First-principles data

Ag4 Bi3 O4 S4 Sb1 in No. 107 was studied in HSE06+D3, where its D_calc equals 8.290 g/cm³, its mean nearest-neighbor separation equals 2.443 angstrom, its cell length a equals 5.508 angstrom, its lattice parameter c equals 18.12 angstrom, its average distance d_avg from Bi to the 4 nearest atoms equals 2.345 angstrom and its average distance d_avg from Sb to the 4 nearest atoms equals 2.177 angstrom.
In3Bi3Te2Se4 in P1 was studied in GGA-PBEsol, where its D_calc equals 7.087 g/cm³, its mean nearest-neighbor separation equals 2.981 angstrom, its cell length a equals 7.312 angstrom, its b equals 7.314 angstrom, its lattice parameter c equals 8.183 angstrom and its average distance d_avg from Te to the 6 nearest atoms equals 3.184 angstrom.
Within rev-vdW-DF2, Bi3 Ge4 S4 Sb1 Te6 in No. 8 is found to have a D_calc of 6.277 g/cm³, a mean nearest-neighbor separation of 2.821 angstrom, a cell length a of 34.60 angstrom, a b of 4.136 angstrom, a lattice parameter c of 7.163 angstrom and a β (conventional cell) of 93.90 °.
CsAcCl4 in Fd-3m was studied in HSE, where its D_calc equals 3.983 g/cm³, its mean nearest-neighbor separation equals 3.077 angstrom, its cell length a equals 14.96 angstrom and its average distance d_avg from Cs to the 8 nearest atoms equals 3.452 angstrom.
Cr1 Fe1 Pd2 Pt4 in No. 123 was studied in r²SCAN, where its D_calc equals 15.55 g/cm³, its mean nearest-neighbor separation equals 2.740 angstrom, its cell length a equals 5.497 angstrom, its lattice parameter c equals 3.892 angstrom, its average distance d_avg from Pt to the 12 nearest atoms equals 2.750 angstrom and its average distance d_avg from Pd to the 12 nearest atoms equals 2.750 angstrom.
Within r²SCAN, Ge3 N8 Sn1 Zn4 in No. 1 is found to have a D_calc of 6.194 g/cm³, a mean nearest-neighbor separation of 1.913 angstrom, a cell length a of 5.262 angstrom, a b of 5.554 angstrom, a lattice parameter c of 6.514 angstrom and an average distance d_avg from Ge to the 4 nearest atoms of 1.871 angstrom.
Lu4 Pd1 Pt3 Si4 in No. 5 was studied in r²SCAN, where its D_calc equals 10.82 g/cm³, its mean nearest-neighbor separation equals 2.586 angstrom, its cell length a equals 5.686 angstrom, its b equals 14.28 angstrom, its lattice parameter c equals 5.686 angstrom and its β (conventional cell) equals 90.17 °.
Cd1 Co1 O2 in No. 123 was studied in GGA-PBEsol, where its D_calc equals 7.444 g/cm³, its mean nearest-neighbor separation equals 2.226 angstrom, its average distance d_avg from Cd to the 6 nearest atoms equals 2.247 angstrom and its average distance d_avg from Co to the 6 nearest atoms equals 2.247 angstrom.